Simulation summary

| compound | system | functional | remark | net spin within the atom's Voronoi cell [electrons] |
|---|---|---|---|---|
| ferroelectric orthorhombic HfO₂ | defect pair of O-site N and O-site N, charge -1, spin 1/2, on the O site with 3 Hf at a mean 2.10 Å and the O site with 4 Hf at a mean 2.18 Å, about C1 symmetry, nucleus: Hf with 2 N at 2.10 to 2.15 Å and 5 O at 2.12 to 2.21 Å, 2.1 Å from the atom with the most spin | r2SCAN on HSE06 geometries | this charge is never the stable one; the electron may be partly the host's own | -0.013 |